First-principles data

* In3Ga5Se6S2 (space group P3m1): r²SCAN+D3(BJ) hole conductivity effective mass (directional harmonic mean) 0.352 m_e
* Ge2O8SiSn (space group C2/m): MS2 hole conductivity effective mass (directional harmonic mean) 1.397 m_e
* GdO4V (space group I41/amd), (110)-plane biaxial strain: +1%: LAK hole conductivity effective mass (directional harmonic mean) 5.290 m_e, maximum site-projected spin moment 6.702 μB
* Cd2MgO4Zn (space group P3m1): r²SCAN hole conductivity effective mass (directional harmonic mean) 0.586 m_e